{"compound": "Mg3Al2Cd16Te21", "space_group": "Cm", "system": "close pair", "method": "mBEEF", "remark": "doubtful: it includes the strain energy of another functional's geometry", "interaction energy of the pair (negative for attraction) [eV]": 0.051}
{"compound": "Ca3Cs3I8Se", "space_group": "P1", "system": "dopant pair: middle", "method": "PET-OMat-S (machine-learned potential)", "interaction energy of the pair (negative for attraction) [eV]": -0.631}
{"compound": "CdSe9Zn8", "space_group": "Cm", "system": "small pair separation", "method": "Stillinger-Weber (force field)", "interaction energy of the pair (negative for attraction) [eV]": 0.041}
{"compound": "Cu4S7SeSn2Zn2", "space_group": "Cc", "system": "distant pair", "method": "r2SCAN", "interaction energy of the pair (negative for attraction) [eV]": -0.018}
{"compound": "As4HgIn7P4", "space_group": "P1", "system": "dopant pair: middle", "method": "GFN1-xTB (tight binding)", "remark": "doubtful: the cell, or its vacuum, may be too small for this result", "interaction energy of the pair (negative for attraction) [eV]": 0.284}
{"compound": "In5Se6Sn", "space_group": "P-1", "system": "small pair separation", "method": "rMS-RPBEl", "remark": "doubtful: it includes the strain energy of another functional's geometry", "interaction energy of the pair (negative for attraction) [eV]": -0.099}
{"compound": "NbNi17", "space_group": "P-6m2", "system": "far pair", "method": "OFR2", "remark": "doubtful: it includes the strain energy of another functional's geometry", "interaction energy of the pair (negative for attraction) [eV]": -0.315}
{"compound": "Ga5In3Sb9Ti", "space_group": "P1", "system": "small pair separation", "method": "optPBE-vdW", "remark": "doubtful: it includes the strain energy of another functional's geometry", "interaction energy of the pair (negative for attraction) [eV]": 0.025}
{"compound": "CoSi31", "space_group": "P1", "system": "dopant pair: middle", "method": "PET-OMat-S (machine-learned potential)", "remark": "doubtful: a label or description may not fit the structure that was computed", "interaction energy of the pair (negative for attraction) [eV]": 0.197}
{"compound": "Ca3Zr3Te3S2O16", "space_group": "P1", "system": "middle pair", "method": "MACE-MPA-0 (machine-learned potential)", "interaction energy of the pair (negative for attraction) [eV]": 0.196}
{"compound": "NbRh5ScZr5", "space_group": "P1", "system": "small pair separation", "method": "HSE06", "remark": "doubtful: it includes the strain energy of another functional's geometry", "interaction energy of the pair (negative for attraction) [eV]": -0.126}
{"compound": "C9GeMo2Si6W2", "space_group": "Cm", "system": "distant pair", "method": "r2SCAN", "remark": "doubtful: the reference from which the result counts may be unsound", "interaction energy of the pair (negative for attraction) [eV]": -0.231}
{"compound": "Al11Mn6Tl", "space_group": "P-1", "system": "distant pair", "method": "PET-OMat-S (machine-learned potential)", "remark": "not the ground state", "interaction energy of the pair (negative for attraction) [eV]": -0.091}
{"compound": "AsLa3Mg6P8Zn3", "space_group": "P31m", "system": "small pair separation", "method": "MACE-MPA-0 (machine-learned potential)", "remark": "doubtful: the cell, or its vacuum, may be too small for this result", "interaction energy of the pair (negative for attraction) [eV]": 0.044}
{"compound": "NbSe8Zn7", "space_group": "Cm", "system": "small pair separation", "method": "HSE06", "remark": "doubtful: it includes the strain energy of another functional's geometry", "interaction energy of the pair (negative for attraction) [eV]": -1.504}
{"compound": "Hf4Ti4Al15Ga", "space_group": "Cm", "system": "far pair", "method": "HSE06", "remark": "doubtful: it includes the strain energy of another functional's geometry", "interaction energy of the pair (negative for attraction) [eV]": -0.010}
{"compound": "In4Pd11Si", "space_group": "Immm", "system": "dopant pair: middle", "method": "r2SCAN+SOC", "remark": "doubtful: it includes the strain energy of another functional's geometry", "interaction energy of the pair (negative for attraction) [eV]": -0.629}
{"compound": "Ga2Al4P5Se", "space_group": "Cm", "system": "close pair", "method": "PBEsol", "interaction energy of the pair (negative for attraction) [eV]": 0.149}
{"compound": "Ga7LiNb10", "space_group": "Cm", "system": "distant pair", "method": "SOGGA", "remark": "doubtful: it includes the strain energy of another functional's geometry", "interaction energy of the pair (negative for attraction) [eV]": -1.001}
{"compound": "Lu2O7SeV2", "space_group": "P1", "system": "distant pair", "method": "PBEsol", "remark": "doubtful: this method may have relaxed the cell to another structure than the given one", "interaction energy of the pair (negative for attraction) [eV]": -0.399}
{"compound": "FMg3Nb2O7", "space_group": "P1", "system": "small pair separation", "method": "PBEsol", "remark": "doubtful: the cells may differ in a second way, such as a distortion that only some of them made, so their differences needn't come from the stated change", "interaction energy of the pair (negative for attraction) [eV]": 0.031}
{"compound": "Al7IrPd8", "space_group": "P1", "system": "distant pair", "method": "r2SCAN", "remark": "doubtful: the cell, or its vacuum, may be too small for this result", "interaction energy of the pair (negative for attraction) [eV]": -0.330}
{"compound": "N9Ta8V", "space_group": "R3m", "system": "distant pair", "method": "PBEsol", "remark": "doubtful: the cell, or its vacuum, may be too small for this result", "interaction energy of the pair (negative for attraction) [eV]": -0.031}
{"compound": "BaAl4SeS6", "space_group": "P1", "system": "middle pair", "method": "r2SCAN", "remark": "doubtful: the reference from which the result counts may be unsound", "interaction energy of the pair (negative for attraction) [eV]": -0.030}